Computed values

single Ti atom on freestanding pristine monolayer 1H-MoSe2 (at the saddle point for penetration through the sheet) was studied in r²SCAN+rVV10 (remark: the saddle is unconfirmed; the highest hop lies on one face, not in the crossing), where its energy penalty for distorting the sheet equals 4.13 eV.
A Zn atom (bonded to 5 O; 3.88 Å from the defect) at an O vacancy holding two H (charge 0; as two H on metals; the missing O was bonded to 2 Ga and 1 Zn; nearest metals Zn at 1.7 Å, Ga at 2.3 Å, Ga at 2.3 Å, Zn at 3.4 Å and Ga at 3.4 Å) in non-crystalline Ga-Zn oxide of metal composition Ga:Zn = 1:2 was studied in LAK on r²SCAN geometries (remark: such values missed their lab check; a learned potential made the glass; the sign means little, as η is near 1), where its zinc-67 quadrupolar coupling C_Q equals 19.4 MHz.